{"compound": "tetragonal Ba₂SrCaTi₄O₁₂", "space_group": "I4/mmm, tetragonal", "method": "MACE-MPA-0 (machine-learned potential)", "remark": "doubtful: the cell and its end members may not have kept one structure", "ΔH_mix relative to BaSrTi₂O₆ (P4/mmm) and BaCaTi₂O₆ (P4/mmm) [meV/atom]": -0.077}